DFT results

Calculations on a palladium atom occupying an aluminum lattice site (Pd_Al) in α-aluminum(III) oxide (R-3c) (charge -1, spin 1, about C3 symmetry, nucleus: Al with 6 O at 1.89 to 1.95 Å, 2.68 Å from the atom with the most spin) with r2SCAN on HSE06 geometries yield a quadrupole coupling eQVzz/h of ²⁷Al of 1.97 MHz and a net spin on the atom (in its Voronoi cell) of -0.003 electrons. With PBEsol on HSE06 geometries, we obtain for a platinum atom occupying an aluminum lattice site (Pt_Al) in wurtzite aluminium nitride (P6_3mc) (charge +1, spin 1, about C3v symmetry, nucleus: Al with 4 N at 1.88 to 1.94 Å, 3.22 Å from the atom with the most spin, mean of 3 alike) a quadrupole coupling eQVzz/h of ²⁷Al of 3.65 MHz and a net spin on the atom (in its Voronoi cell) of 0.005 electrons.